DFT results

At the DFT-r2SCAN level, RhPt7 in Fm-3m shows a mean Bader basin volume (Rh) of 13.6 Å³ and a mean Bader basin volume (Pt) of 15.4 Å³.

According to r2SCAN+rVV10, orthorhombic Ba2GaSbS5 in Cmc2_1 has a mean Bader basin volume (Ba) of 25.6 Å³, a mean Bader basin volume (Ga) of 12.9 Å³, a mean Bader basin volume (Sb) of 21.1 Å³ and a mean Bader basin volume (S) of 29.8 Å³.

According to DFT-r2SCAN, Ca2RhGa6 in C2/m has a mean Bader basin volume (Ca) of 13.7 Å³, a mean Bader basin volume (Rh) of 22.8 Å³ and a mean Bader basin volume (Ga) of 19.7 Å³.

At the DFT-r2SCAN level, Ba2Pd3AuGe4 in P-4m2 shows a mean Bader basin volume (Ba) of 24.5 Å³, a mean Bader basin volume (Pd) of 21.6 Å³, a mean Bader basin volume (Au) of 23.7 Å³ and a mean Bader basin volume (Ge) of 19.3 Å³.

According to DFT-r2SCAN, orthorhombic LaMn6Ge6 in Amm2 has a mean Bader basin volume (La) of 20.2 Å³, a mean Bader basin volume (Mn) of 12.8 Å³ and a mean Bader basin volume (Ge) of 19.8 Å³.

According to DFT-r2SCAN, orthorhombic CuIn2S4 in Imma has a mean Bader basin volume (Cu) of 11.6 Å³, a mean Bader basin volume (In) of 17.2 Å³ and a mean Bader basin volume (S) of 26.0 Å³.

According to DFT-r2SCAN, hexagonal NdZnTl in P6_3/mmc has a mean Bader basin volume (Nd) of 22.3 Å³, a mean Bader basin volume (Zn) of 20.1 Å³ and a mean Bader basin volume (Tl) of 31.7 Å³.

According to DFT-r2SCAN, tetragonal RuRh4Pt5 in P4/mmm has a mean Bader basin volume (Ru) of 13.0 Å³, a mean Bader basin volume (Rh) of 13.5 Å³ and a mean Bader basin volume (Pt) of 15.5 Å³.